DFT results

DFT (r2SCAN) run on low-density amorphous InGaZnO4 (5.53 g/cm³), In atom (bonded to 5 O and 1 H; to 5 O without the defect; 2.30 Å from the defect) at interstitial H (charge -1; as H on metal; nearest metals In at 1.8 Å, In at 2.3 Å, Ga at 3.2 Å, Zn at 3.5 Å and Ga at 3.5 Å) (remark: such values missed their lab check, which had only other elements; a learned potential made the glass; usually not the lowest form at this charge) finished: ¹¹⁵In C_Q = 257 MHz, quadrupolar asymmetry parameter η_Q = 0.78